Calculated properties

A neutral Al antisite on the Mg site (6-fold site) in rhombohedral Mg2GaAl3O8 (No. 160) (56-atom host supercell, chemical potentials taken from the elemental phases) was studied in SevenNet-l3i5 (machine-learned potential), where its defect formation energy equals -0.2 eV.
Within HSE06, tetragonal CsRbBr2F2 (No. 107) is found to have a volume of 30 Å³ per atom.
A sheet of monoclinic Ga4TeS3 (No. 8) (thickness of 2 layers) was studied in TASK, where its computed band gap equals 2.1 eV.
Within r2SCAN+D3(BJ), a substitutional Ge impurity at the N site (4-fold site) in monoclinic LaTaN2O (No. 11) (1/12 substitution) is found to have a net spin moment of the cell of 1 μB and a largest spin moment on one atom of 0.293 μB.
A neutral Ga antisite on the In site in tetragonal InGaAs2 (No. 115) (32 atoms per supercell) was studied in r2SCAN, where its mean outward shift of the defect site's first shell of neighbours equals -0.135 Å and its largest shift of a host atom equals 0.144 Å.
A (0 1 0)-oriented surface of monoclinic Ba2CaUO6 (No. 14) (slab thickness = 12.2 Å) was studied in r2SCAN, where its ionization potential equals 4.9 eV.
A sheet of monoclinic In2Te3 (No. 12) (1-layer) was studied in rVV10, where its electron affinity equals 4.4 eV.
orthorhombic ZnSiPAs (No. 24) was studied in r2SCANh, where its computed widest gap near the Fermi level equals 1.869 eV and its computed gap between filled and empty levels equals 1.869 eV.
Within PBEsol, a substitutional Cd impurity at the Bi site in triclinic Pd3Bi2MnO8 (No. 2) (1/4 substitution) is found to have a substitution energy of 0.5 eV.
Within HSE06+D3(BJ), a neutral Pt vacancy (6-fold site) in Pt2BiSe3 (R-3m) (48-atom cell, from the pure elements) (remark: doubtful: it includes the strain energy of another functional's geometry) is found to have a defect formation energy of 1.3 eV.
orthorhombic Zn2ZrGe2 (No. 63) was studied in PBEsol, where its lowest optical phonon at the zone centre (negative if imaginary) equals 70.98 cm⁻¹.
Within PBEsol, a (1 1 0)-oriented surface of orthorhombic MnCo3B2 (No. 42) (slab thickness = 5.4 Å) is found to have a density of states within about 0.2 eV of the Fermi level of 0.883 states/eV per atom, a spin polarisation near the Fermi level of -19.64 % and a largest spin moment on one atom of 2.973 μB.
Within HISS, trigonal TiPt3Te8 (No. 164) is found to have a density of states within about 0.4 eV of the Fermi level of 0.329 states/eV per atom.
Within AM05, rhombohedral Sc2InGaO6 (No. 148) is found to have an elastic constant C44 of 51.78 GPa, a highest zone-centre vibration of the computed cell of 611.3 cm⁻¹, a Poisson's ratio (Hill average) of 0.296, a longitudinal speed of sound in a polycrystal of 6.713 km/s, a transverse speed of sound in a polycrystal of 3.616 km/s and an elastic Debye temperature of 520.7 K.
orthorhombic SnSSe (No. 26) was studied in r2SCAN+D3(BJ) (remark: doubtful: two programs disagree under rev-vdW-DF2), where its lattice constant c equals 12.22 Å.
A substitutional Ba impurity at the Sr site (15-fold site) in orthorhombic Sr2GeO4 (No. 40) (1/8 substitution) was studied in evGW0@PBEsol, where its computed widest gap near the Fermi level equals 5.457 eV and its computed gap between filled and empty levels equals 5.457 eV.
Fe2PdPtTe8 (C2/m) was studied in r2SCAN, where its density of states within about 0.4 eV of the Fermi level equals 0.457 states/eV per atom, its spin polarisation near the Fermi level equals -24.54 % and its largest spin moment on one atom equals 1.374 μB.
Within HSE06, monoclinic Mg2Cd3STe4 (No. 8) is found to have a shortest distance between two atoms of 2.540 Å.
Within WC, tetragonal Cu2SiSe4 (No. 121) is found to have a density of states within about 0.2 eV of the Fermi level of 0.780 states/eV per atom.
A (10-10)-oriented surface of hexagonal Ca3STe2 (No. 194) (slab thickness = 7.3 Å) was studied in sX-LDA (remark: doubtful: the cells may differ in a second way, such as a distortion that only some of them made, so their differences needn't come from the stated change), where its computed smallest direct gap equals 0.837 eV.
The (010) surface of SrPt2As2 (P21/c) (8.9 Å film) was studied in LDA+SOC, where its density of states within about 0.4 eV of the Fermi level equals 0.483 states/eV per atom.
Within N12, a (1 0 0)-oriented surface of orthorhombic RbTl2F7 (No. 65) (slab thickness = 10.3 Å) is found to have a computed smallest direct gap of 2.530 eV.
P substituting for Se (site 1 of 2) in Y4ZnSe3 (I4/mmm) (1 in 12) was studied in PBEsol, where its substitution energy equals 0.5 eV.
orthorhombic Y2PtSi (No. 38) was studied in PET-OMAD-S (machine-learned potential), where its volume equals 22 Å³ per atom.